Formula	Space group	Case	Functional	avg. transverse strain εT [%]
hexagonal PdBaO3	P63mc	-2.4% uniaxial strain along [11-20]	r2SCAN meta-GGA	0.535
rhombohedral Al7As2Sb5	R3m	+2% uniaxial strain along [11-20]	HSE06 hybrid DFT	-0.483
delta-Ni2Al3	-	-3% uniaxial strain along [11-20]	r2SCAN meta-GGA	0.746
tetragonal Si3Ge2Sn	I-4m2	-1.2% uniaxial strain along [001]	r2SCAN meta-GGA	0.341
Co2Al2Si	P-3m1	+1% uniaxial strain along [0001]	r2SCAN meta-GGA	-0.200
tetragonal ZnMgO2	P-4m2	+2% uniaxial strain along [001]	r2SCAN meta-GGA	-0.824
tetragonal ZnMg2O3	I4/mmm	+0.8% uniaxial strain along [001]	r2SCAN meta-GGA	-0.223
trigonal Al2GaP2As	P3m1	+1% uniaxial strain along [11-20]	r2SCAN meta-GGA	-0.242
hexagonal-diamond germanium	P63/mmc	+2% uniaxial strain along [1-100]	r2SCAN meta-GGA	-0.314
rhombohedral AlGa3As2Sb2	R3m	+1% uniaxial strain along [1-100]	DFT (PBEsol)	-0.285
Mg3ZnO4	P-6m2	+2% uniaxial strain along [11-20]	r2SCAN meta-GGA	-0.789
tetragonal TlRbCs2Cl4	I4/mmm	-2% uniaxial strain along [001]	HSE06 hybrid DFT	0.314
tetragonal RhMnHf2	P4/mmm	-1.6% uniaxial strain along [110]	r2SCAN meta-GGA	0.517
tetragonal InTa3	P4/mmm	+0.8% uniaxial strain along [001]	r2SCAN meta-GGA	-0.240
HfNi2Si2	I4/mmm	+2% uniaxial strain along [001]	r2SCAN meta-GGA	-0.759
tetragonal AuPdSrSi2	I-4m2	+1.2% uniaxial strain along [110]	r2SCAN meta-GGA	-0.411
tetragonal In2ScYN4	P4mm	-3% uniaxial strain along [001]	r2SCAN meta-GGA	1.039
rhombohedral hafnium disulfide	R-3m	-1% uniaxial strain along [0001]	HSE06+D3	0.028
trigonal Ga2In2As3Sb	P3m1	-0.8% uniaxial strain along [1-100]	r2SCAN meta-GGA	0.216
wurtzite cadmium sulfide	P63mc	-1% uniaxial strain along [1-100]	r2SCAN meta-GGA	0.366
trigonal AlGaSb2	P3m1	-1% uniaxial strain along [0001]	HSE06 hybrid DFT	0.179
rhombohedral Pb3Mg2S5	R-3m	-2% uniaxial strain along [1-100]	r2SCAN meta-GGA	0.610
rhombohedral barium hexafluorostannate	R-3m	-2% uniaxial strain along [11-20]	r2SCAN meta-GGA	0.633
ilmenite magnesium titanate	-	-4.5% uniaxial strain along [0001]	r2SCAN meta-GGA	0.920
rhombohedral Ca3BaGe8	R32	-1.5% uniaxial strain along [0001]	r2SCAN meta-GGA	0.350
ω-Nb	P6/mmm	+3% uniaxial strain along [1-100]	r2SCAN meta-GGA	-0.908
wurtzite zinc selenide	P63mc	+2% uniaxial strain along [1-100]	r2SCAN meta-GGA	-0.566
rhombohedral Ge3Si11	R3m	+1.6% uniaxial strain along [1-100]	HSE06 hybrid DFT	-0.308
4H-silicon carbide	P63mc	+2.4% uniaxial strain along [11-20]	r2SCAN meta-GGA	-0.327
Cu2ZnSnS4	I-4	-3% uniaxial strain along [001]	r2SCAN meta-GGA	1.184
tetragonal Zn6AuPdIr4	I4/mmm	-1% uniaxial strain along [001]	r2SCAN meta-GGA	0.382
rhombohedral SnNiF6	R-3	-3% uniaxial strain along [0001]	HSE06 hybrid DFT	1.578